Y2MgRu5Si2 in P4/mbm, #127
functional: DFT (r2SCAN)
R(450 nm): 45 %
R(550 nm): 44 %
R(633 nm): 42 %
R(650 nm): 42 %